Calculated properties

formula  symmetry  system  functional  remark  result
Ca2RhPd3Ge4  P-4m2  neutral Ca vacancy, 40-atom cell, from the pure elements  MS2  doubtful: it includes the strain energy of another functional's geometry  energy of formation 3.34 eV
AuAlS$_2$  P2/c  (010) slab, 7.1 Å thick layer  HSE  -  VBM depth below vacuum 5.91 eV
GaAl$_4$As$_4$Sb  I$\bar{4}$m2  -  PET-MAD-S 1.6+D3(BJ) (machine-learned potential)  -  bulk modulus K 65 GPa
cubic CsYbBr$_3$  -  -  HSEsol  4f levels left out  calculated maximum gap around the Fermi energy 5.606 eV; calculated electronic gap between occupied and empty levels 5.606 eV
V6WGe  Pm-3  neutral W vacancy, 32-atom cell  r²SCAN  -  average DOS within approximately ±0.4 eV of the Fermi level 0.973 states/eV per atom
Zr$_4$IrGa  I422  neutral Ir vacancy ($\mathrm{V_{Ir}}$), pure-element reservoirs, 24-atom supercell  GGA-PBEsol  -  energy of formation 2.73 eV
Cs$_2$Fe$_2$I$_5$Br  Cm  -  r²SCAN  -  net magnetic moment μ 0.80 μB/atom
ordered In$_{0.5}$Ga$_{0.5}$Bi  I$\bar{4}$2d  -  PET-MAD-S 1.6 (machine-learned potential)  -  lowest zone-centre optic mode frequency (negative when imaginary) 35.44 cm-1
Zr$_4$Co$_7$Ge$_6$  Im$\bar{3}$m  Ca substituting for Zr ($\mathrm{Ca_{Zr}}$), substitution level 1/8  r²SCAN  -  substitutional energy 1.19 eV
Ti$_4$RuNi$_3$  P4/mmm  Pt substituting for Ni ($\mathrm{Pt_{Ni}}$) (site 2 of 3), substitution level 1/12  r²SCAN  -  substitutional energy -1.09 eV
triiron boride  Pnma  (010) slab, 6.5 Å thick layer  HSE  doubtful: it includes the strain energy of another functional's geometry  E$_{surf}$ 2.42 J/m²
NaLiTa$_2$S$_4$  P$\bar{3}$m1  -  GGA-PBEsol  -  average electron effective mass 0.50 m₀
Ga$_2$NAs  R3m  neutral Ga antisite on the As site ($\mathrm{Ga_{As}}$), pure-element reservoirs, 28-atom supercell  SevenNet-l3i5 (machine-learned potential)  -  energy of formation 1.02 eV
calcium chloride  P4$_2$/mnm  (101) slab, 13.9 Å thick layer  vdW-DF  -  VBM depth below vacuum 7.19 eV
Hf$_2$SnS$_4$Se$_2$  P3m1  As substituting for S ($\mathrm{As_{S}}$) (site 4 of 4), substitution level 1/16  r2SCAN+D3(BJ)  -  lattice parameter a 3.693 Å; cell length c 17.91 Å; mean dopant-site bond length (CN = 3) 2.649 Å; per-atom volume change ΔV/V$_0$ -0.444 %
Ag$_6$SnSb  P$\bar{6}$m2  -  r2SCAN+rVV10  -  ΔH$_f$ 0.02 eV atom⁻¹